{"formula": "Sc8C2N3", "sg": "C2/m", "xc": "r²SCAN", "density [g/cm³]": 3.66, "energy above competing phases [meV/atom]": 153, "cohesive energy [eV/atom]": 5.89, "states at Fermi level [per eV per atom]": 0.42}
{"formula": "La3Ti4O12 (lanthanum titanium oxide)", "sg": "Amm2", "xc": "r2SCAN+rVV10", "density [g/cm³]": 5.69, "energy above competing phases [meV/atom]": 23, "cohesive energy [eV/atom]": 7.12, "states at Fermi level [per eV per atom]": 0.26}